Simulation summary

Crystal & Symmetry & System & Theory & Remark & Surface energy γ [J/m^2] & experimental value \\
\hline
titanium dioxide-II(111) surface & Pbcn, No. 60 & - & r²SCAN & - & 1.05 & TiO2 (rutile, P42/mnm): mean surface energy 2.2 J/m² (anhydrous surface) \\
InAl$_{3}$Sb$_{4}$(210) surface & P$\bar{4}$3m, No. 215 & - & r2SCAN+rVV10 & - & 0.83 & - \\
Ag$_{3}$Au$_{3}$Ge$_{4}$Si$_{6}$P$_{12}$(01$\bar{1}$2) surface & R3m, No. 160 & - & r²SCAN & perhaps lowered by a distortion & 0.98 & - \\
BiAsO3 & Cc & (001) surface & r²SCAN & may be polar & 0.53 & - \\